Relaxed structures from a DFT study of V on W's site at the ⟨100⟩ edge dislocation in W (Im-3m)

They can include metastable forms and reference structures, such as a clean host or a free molecule. Learned potentials proposed many of the starting structures, and made any amorphous part.

The defect in the dipole's cell (VW587), relaxed in PBEsol with the first 378 atoms held:
588
Lattice="33.445 0 0 0.0809 31.2054 2.2307 0 0 8.9226" pbc="T T T"
W 2.45 0.112 2.232
W 15.821 0.064 2.232
W 5.795 0.27 2.232
W 12.425 0.322 2.232
W 9.115 0.389 2.233
W 24.232 1.835 2.231
W 20.968 1.888 2.232
W 27.504 1.912 2.231
W 30.802 2.045 2.232
W 17.658 2.068 2.232
W 0.664 2.185 2.232
W 3.999 2.333 2.232
W 14.274 2.309 2.232
W 7.396 2.539 2.232
W 10.779 2.627 2.232
W 22.636 4.068 2.231
W 25.859 4.076 2.231
W 19.402 4.161 2.232
W 29.096 4.163 2.231
W 16.137 4.323 2.232
W 32.348 4.284 2.231
W 2.171 4.414 2.232
W 12.809 4.541 2.233
W 5.481 4.56 2.232
W 8.957 4.834 2.232
W 21.084 6.326 2.231
W 24.266 6.288 2.231
W 27.449 6.329 2.231
W 17.896 6.437 2.232
W 30.641 6.422 2.231
W 0.392 6.541 2.232
W 14.69 6.59 2.232
W 3.595 6.667 2.232
W 11.393 6.681 2.233
W 6.807 6.814 2.232
W 22.718 8.534 2.231
W 25.854 8.534 2.232
W 19.59 8.608 2.232
W 28.993 8.598 2.231
W 16.487 8.743 2.232
W 32.126 8.707 2.232
W 1.792 8.837 2.232
W 13.454 8.913 2.232
W 4.85 8.987 2.232
W 7.802 9.185 2.233
W 10.563 9.183 2.232
W 30.495 10.9 2.231
W 0.12 11.032 2.232
W 15.109 11.109 2.232
W 3.159 11.185 2.232
W 12.132 11.34 2.232
W 6.156 11.366 2.233
W 9.147 11.52 2.232
W 31.969 13.237 2.232
W 1.557 13.392 2.232
W 13.679 13.516 2.232
W 4.576 13.559 2.232
W 7.603 13.698 2.233
W 10.657 13.694 2.232
W 33.437 15.603 2.232
W 3.022 15.76 2.233
W 6.063 15.893 2.233
W 9.124 15.944 2.233
W 12.184 15.875 2.233
W 1.46 17.969 2.232
W 4.512 18.101 2.233
W 7.584 18.179 2.233
W 10.661 18.172 2.233
W 2.935 20.306 2.233
W 6.028 20.403 2.233
W 9.13 20.437 2.233
W 1.303 22.499 2.233
W 4.436 22.608 2.233
W 7.576 22.673 2.232
W 10.712 22.672 2.233
W 33.038 24.666 2.232
W 2.789 24.784 2.233
W 5.981 24.877 2.233
W 9.164 24.918 2.233
W 12.345 24.88 2.233
W 31.258 26.792 2.232
W 1.082 26.922 2.233
W 4.334 27.044 2.233
W 14.027 27.045 2.232
W 7.571 27.131 2.233
W 10.794 27.138 2.233
W 29.43 28.874 2.232
W 32.765 29.021 2.232
W 15.771 29.138 2.232
W 2.628 29.161 2.232
W 5.926 29.295 2.233
W 12.462 29.318 2.232
W 9.198 29.371 2.233
W 24.314 30.817 2.231
W 21.004 30.885 2.232
W 27.634 30.936 2.232
W 17.608 31.142 2.232
W 30.98 31.095 2.232
W 0.782 0.036 4.463
W 4.119 0.189 4.463
W 14.101 0.205 4.463
W 7.46 0.346 4.463
W 10.766 0.388 4.463
W 22.601 1.844 4.462
W 25.863 1.861 4.462
W 19.317 1.969 4.462
W 29.15 1.976 4.462
W 32.454 2.115 4.462
W 15.971 2.182 4.463
W 2.324 2.257 4.463
W 5.684 2.424 4.463
W 12.457 2.529 4.462
W 9.075 2.605 4.463
W 21.022 4.102 4.462
W 24.245 4.059 4.462
W 27.475 4.113 4.462
W 17.77 4.238 4.462
W 30.719 4.221 4.462
W 0.532 4.348 4.462
W 14.488 4.428 4.463
W 3.808 4.481 4.462
W 7.179 4.674 4.463
W 10.594 4.912 4.462
W 22.674 6.297 4.462
W 25.855 6.3 4.462
W 19.489 6.374 4.462
W 29.042 6.37 4.462
W 16.29 6.512 4.463
W 32.237 6.48 4.462
W 1.988 6.603 4.462
W 5.187 6.731 4.463
W 13.061 6.655 4.463
W 8.479 6.904 4.462
W 24.284 8.525 4.462
W 21.151 8.563 4.462
W 27.423 8.559 4.462
W 30.56 8.65 4.462
W 18.032 8.67 4.462
W 0.24 8.77 4.463
W 14.951 8.826 4.463
W 3.329 8.908 4.463
W 11.968 9.009 4.462
W 6.335 9.067 4.464
W 9.197 9.36 4.463
W 32.033 10.962 4.462
W 1.644 11.107 4.463
W 13.614 11.212 4.463
W 4.661 11.273 4.463
W 7.637 11.475 4.463
W 10.658 11.481 4.463
W 0.043 13.313 4.463
W 3.068 13.475 4.463
W 6.085 13.639 4.463
W 12.176 13.619 4.463
W 9.13 13.722 4.463
W 1.507 15.683 4.463
W 4.54 15.831 4.463
W 7.59 15.933 4.464
W 10.656 15.926 4.463
W 2.984 18.04 4.463
W 6.046 18.15 4.464
W 9.123 18.187 4.464
W 1.396 20.244 4.463
W 4.48 20.361 4.463
W 7.579 20.429 4.463
W 10.68 20.424 4.464
W 2.869 22.557 4.463
W 6.007 22.647 4.463
W 9.146 22.681 4.463
W 1.193 24.726 4.463
W 4.387 24.836 4.464
W 7.574 24.906 4.463
W 10.756 24.91 4.463
W 32.898 26.858 4.463
W 2.711 26.986 4.463
W 5.955 27.093 4.463
W 9.185 27.148 4.463
W 12.408 27.104 4.463
W 31.105 28.95 4.463
W 0.975 29.091 4.463
W 4.28 29.231 4.463
W 14.113 29.237 4.463
W 7.566 29.345 4.463
W 10.829 29.363 4.463
W 22.663 30.819 4.462
W 25.969 30.86 4.463
W 19.329 31.001 4.462
W 29.31 31.017 4.463
W 32.647 31.17 4.463
W 2.45 0.112 6.693
W 15.821 0.064 6.694
W 5.795 0.27 6.694
W 12.425 0.322 6.694
W 9.115 0.389 6.694
W 24.232 1.835 6.693
W 20.968 1.888 6.693
W 27.504 1.912 6.693
W 30.802 2.045 6.693
W 17.658 2.068 6.693
W 0.664 2.185 6.693
W 3.999 2.333 6.693
W 14.274 2.309 6.694
W 7.396 2.539 6.694
W 10.779 2.627 6.694
W 22.636 4.068 6.693
W 25.859 4.076 6.693
W 19.402 4.161 6.693
W 29.096 4.163 6.693
W 16.137 4.323 6.693
W 32.348 4.284 6.693
W 2.171 4.414 6.693
W 12.809 4.541 6.694
W 5.481 4.56 6.694
W 8.957 4.834 6.694
W 21.084 6.326 6.693
W 24.266 6.288 6.693
W 27.449 6.329 6.693
W 17.896 6.437 6.693
W 30.641 6.422 6.693
W 0.392 6.541 6.693
W 14.69 6.59 6.693
W 3.595 6.667 6.693
W 11.393 6.681 6.694
W 6.807 6.814 6.693
W 22.718 8.534 6.693
W 25.854 8.534 6.693
W 19.59 8.608 6.693
W 28.993 8.598 6.693
W 16.487 8.743 6.693
W 32.126 8.707 6.693
W 1.792 8.837 6.693
W 13.454 8.913 6.693
W 4.85 8.987 6.694
W 7.802 9.185 6.694
W 10.563 9.183 6.694
W 30.495 10.9 6.693
W 0.12 11.032 6.693
W 15.109 11.109 6.693
W 3.159 11.185 6.693
W 12.132 11.34 6.693
W 6.156 11.366 6.694
W 9.147 11.52 6.694
W 31.969 13.237 6.693
W 1.557 13.392 6.693
W 13.679 13.516 6.694
W 4.576 13.559 6.694
W 7.603 13.698 6.694
W 10.657 13.694 6.694
W 33.437 15.603 6.694
W 3.022 15.76 6.694
W 6.063 15.893 6.694
W 9.124 15.944 6.694
W 12.184 15.875 6.694
W 1.46 17.969 6.694
W 4.512 18.101 6.694
W 7.584 18.179 6.694
W 10.661 18.172 6.694
W 2.935 20.306 6.694
W 6.028 20.403 6.694
W 9.13 20.437 6.694
W 1.303 22.499 6.694
W 4.436 22.608 6.694
W 7.576 22.673 6.694
W 10.712 22.672 6.694
W 33.038 24.666 6.694
W 2.789 24.784 6.694
W 5.981 24.877 6.694
W 9.164 24.918 6.694
W 12.345 24.88 6.694
W 31.258 26.792 6.694
W 1.082 26.922 6.694
W 4.334 27.044 6.694
W 14.027 27.045 6.694
W 7.571 27.131 6.694
W 10.794 27.138 6.694
W 29.43 28.874 6.694
W 32.765 29.021 6.693
W 15.771 29.138 6.694
W 2.628 29.161 6.694
W 5.926 29.295 6.694
W 12.462 29.318 6.694
W 9.198 29.371 6.694
W 24.314 30.817 6.693
W 21.004 30.885 6.693
W 27.634 30.936 6.693
W 17.608 31.142 6.693
W 30.98 31.095 6.693
W 0.782 0.036 8.924
W 4.119 0.189 8.924
W 14.101 0.205 8.925
W 7.46 0.346 8.925
W 10.766 0.388 8.925
W 22.601 1.844 8.924
W 25.863 1.861 8.924
W 19.317 1.969 8.924
W 29.15 1.976 8.924
W 32.454 2.115 8.924
W 15.971 2.182 8.924
W 2.324 2.257 8.924
W 5.684 2.424 8.925
W 12.457 2.529 8.924
W 9.075 2.605 8.925
W 21.022 4.102 8.924
W 24.245 4.059 8.924
W 27.475 4.113 8.924
W 17.77 4.238 8.924
W 30.719 4.221 8.924
W 0.532 4.348 8.924
W 14.488 4.428 8.925
W 3.808 4.481 8.924
W 7.179 4.674 8.924
W 10.594 4.912 8.924
W 22.674 6.297 8.924
W 25.855 6.3 8.924
W 19.489 6.374 8.924
W 29.042 6.37 8.923
W 16.29 6.512 8.924
W 32.237 6.48 8.924
W 1.988 6.603 8.924
W 5.187 6.731 8.925
W 13.061 6.655 8.925
W 8.479 6.904 8.924
W 24.284 8.525 8.924
W 21.151 8.563 8.924
W 27.423 8.559 8.924
W 30.56 8.65 8.924
W 18.032 8.67 8.924
W 0.24 8.77 8.924
W 14.951 8.826 8.924
W 3.329 8.908 8.924
W 11.968 9.009 8.924
W 6.335 9.067 8.925
W 9.196 9.36 8.925
W 32.033 10.962 8.924
W 1.644 11.107 8.925
W 13.614 11.212 8.924
W 4.661 11.273 8.925
W 7.637 11.475 8.925
W 10.658 11.481 8.925
W 0.043 13.313 8.925
W 3.068 13.475 8.924
W 6.085 13.639 8.925
W 12.176 13.619 8.925
W 9.13 13.722 8.925
W 1.507 15.683 8.924
W 4.54 15.831 8.924
W 7.59 15.933 8.924
W 10.656 15.926 8.924
W 2.984 18.04 8.924
W 6.046 18.15 8.924
W 9.123 18.187 8.924
W 1.396 20.244 8.924
W 4.48 20.361 8.924
W 7.579 20.429 8.924
W 10.68 20.424 8.924
W 2.869 22.557 8.924
W 6.007 22.647 8.924
W 9.146 22.681 8.924
W 1.193 24.726 8.924
W 4.387 24.836 8.924
W 7.574 24.906 8.924
W 10.756 24.91 8.924
W 32.898 26.858 8.924
W 2.711 26.986 8.924
W 5.955 27.093 8.924
W 9.185 27.148 8.924
W 12.408 27.104 8.924
W 31.105 28.95 8.924
W 0.975 29.091 8.924
W 4.28 29.231 8.924
W 14.113 29.237 8.924
W 7.566 29.345 8.924
W 10.829 29.363 8.924
W 22.663 30.819 8.923
W 25.969 30.86 8.923
W 19.329 31.001 8.923
W 29.31 31.017 8.923
W 32.647 31.17 8.924
W 21.205 10.815 2.231
W 24.3 10.771 2.231
W 27.401 10.803 2.231
W 18.135 10.933 2.232
W 22.769 13.036 2.231
W 25.845 13.03 2.231
W 19.711 13.139 2.231
W 28.917 13.106 2.231
W 16.684 13.307 2.232
W 21.248 15.337 2.231
W 24.305 15.264 2.231
W 27.365 15.315 2.231
W 30.407 15.447 2.232
W 18.224 15.51 2.231
W 15.212 15.703 2.232
W 22.774 17.521 2.226
W 25.823 17.51 2.23
W 28.851 17.648 2.232
W 19.759 17.699 2.229
W 31.871 17.815 2.232
W 16.752 17.904 2.232
W 13.722 18.073 2.232
W 24.271 19.685 2.216
W 27.269 19.839 2.231
W 21.314 19.869 2.212
W 30.268 20.022 2.231
W 18.329 20.098 2.231
W 33.309 20.175 2.232
W 15.299 20.275 2.232
W 12.226 20.392 2.232
W 22.868 22.025 2.231
W 25.621 22.013 2.226
W 28.574 22.218 2.231
W 19.98 22.291 2.23
W 31.636 22.37 2.232
W 16.946 22.463 2.232
W 13.841 22.598 2.232
W 26.616 24.387 2.23
W 22.033 24.529 2.23
W 29.831 24.539 2.232
W 18.742 24.615 2.231
W 15.534 24.768 2.232
W 24.475 26.368 2.231
W 27.945 26.643 2.23
W 20.619 26.667 2.231
W 17.293 26.883 2.231
W 22.651 28.578 2.231
W 26.033 28.666 2.231
W 19.154 28.898 2.231
W 22.75 10.783 4.462
W 25.85 10.778 4.462
W 28.95 10.845 4.462
W 19.666 10.867 4.462
W 16.615 11.015 4.463
W 24.307 13.02 4.462
W 21.236 13.075 4.462
W 27.383 13.057 4.462
W 18.193 13.214 4.462
W 30.445 13.167 4.462
W 15.18 13.409 4.463
W 22.774 15.281 4.462
W 25.839 15.273 4.462
W 19.732 15.413 4.462
W 28.888 15.376 4.462
W 31.922 15.524 4.463
W 16.718 15.606 4.463
W 13.701 15.798 4.463
W 24.297 17.484 4.462
W 21.258 17.591 4.462
W 27.34 17.568 4.462
W 30.36 17.733 4.463
W 18.258 17.803 4.462
W 33.386 17.894 4.462
W 15.241 17.996 4.463
W 12.195 18.133 4.463
W 22.772 19.727 4.462
W 25.785 19.728 4.462
W 28.764 19.934 4.462
W 19.827 19.996 4.462
W 31.783 20.1 4.462
W 16.822 20.193 4.462
W 13.766 20.341 4.463
W 24.233 21.84 4.462
W 27.09 22.137 4.462
W 21.466 22.201 4.463
W 30.098 22.298 4.462
W 18.483 22.379 4.462
W 33.188 22.437 4.463
W 15.401 22.536 4.463
W 12.28 22.643 4.463
W 24.95 24.298 4.463
W 28.239 24.473 4.462
W 20.367 24.552 4.462
W 31.439 24.603 4.463
W 17.141 24.694 4.462
W 13.941 24.833 4.463
W 22.84 26.29 4.463
W 26.248 26.53 4.462
W 29.619 26.725 4.463
W 18.941 26.778 4.462
W 15.66 26.968 4.463
W 24.355 28.601 4.462
W 20.973 28.678 4.463
W 27.745 28.782 4.462
W 17.458 29.025 4.462
W 21.205 10.815 6.693
W 24.3 10.771 6.693
W 27.401 10.803 6.693
W 18.135 10.933 6.693
W 22.769 13.036 6.693
W 25.845 13.029 6.693
W 19.712 13.139 6.694
W 28.917 13.106 6.693
W 16.684 13.307 6.694
W 21.248 15.337 6.693
W 24.305 15.264 6.692
W 27.365 15.315 6.693
W 30.407 15.447 6.693
W 18.224 15.51 6.694
W 15.212 15.703 6.693
W 22.774 17.521 6.698
W 25.823 17.51 6.693
W 28.851 17.648 6.693
W 19.759 17.699 6.695
W 31.871 17.815 6.693
W 16.752 17.904 6.693
W 13.722 18.073 6.693
W 24.271 19.685 6.708
W 27.269 19.839 6.693
W 21.314 19.869 6.713
W 30.268 20.022 6.693
W 18.329 20.098 6.694
W 33.309 20.175 6.693
W 15.299 20.275 6.694
W 12.226 20.392 6.694
W 22.868 22.025 6.693
W 25.622 22.013 6.697
W 28.574 22.218 6.693
W 19.98 22.291 6.695
W 31.636 22.37 6.693
W 16.946 22.463 6.693
W 13.841 22.598 6.693
W 26.616 24.387 6.694
W 22.033 24.529 6.692
W 29.831 24.539 6.693
W 18.742 24.615 6.694
W 15.534 24.768 6.693
W 24.474 26.368 6.693
W 27.945 26.643 6.694
W 20.619 26.667 6.693
W 17.293 26.883 6.693
W 22.651 28.578 6.693
W 26.033 28.666 6.693
W 19.155 28.898 6.693
W 22.75 10.784 8.923
W 25.85 10.778 8.924
W 28.95 10.846 8.924
W 19.666 10.867 8.924
W 16.615 11.016 8.924
W 24.306 13.022 8.923
W 21.236 13.078 8.923
W 27.382 13.059 8.923
W 18.195 13.217 8.924
W 30.445 13.167 8.924
W 15.18 13.409 8.924
W 22.774 15.286 8.923
W 25.836 15.279 8.923
W 19.738 15.424 8.924
W 28.888 15.376 8.923
W 31.922 15.524 8.924
W 16.719 15.607 8.924
W 13.701 15.798 8.924
W 24.289 17.499 8.923
W 21.273 17.619 8.923
W 27.341 17.568 8.923
W 30.36 17.733 8.924
W 18.258 17.803 8.924
W 33.386 17.894 8.924
W 15.241 17.996 8.924
W 12.195 18.134 8.924
V 22.778 19.724 8.924
W 25.782 19.723 8.923
W 28.765 19.934 8.924
W 19.836 19.996 8.924
W 31.783 20.101 8.924
W 16.822 20.193 8.923
W 13.766 20.341 8.924
W 24.209 21.798 8.923
W 27.085 22.136 8.923
W 21.471 22.185 8.924
W 30.097 22.298 8.924
W 18.483 22.379 8.924
W 33.188 22.437 8.924
W 15.4 22.536 8.924
W 12.28 22.643 8.924
W 24.938 24.27 8.924
W 20.37 24.547 8.923
W 28.238 24.472 8.923
W 31.439 24.603 8.924
W 17.141 24.693 8.924
W 13.941 24.832 8.924
W 22.843 26.284 8.924
W 26.237 26.521 8.924
W 29.618 26.724 8.924
W 18.943 26.776 8.923
W 15.66 26.968 8.924
W 24.355 28.6 8.923
W 20.972 28.678 8.924
W 27.742 28.779 8.923
W 17.459 29.024 8.923
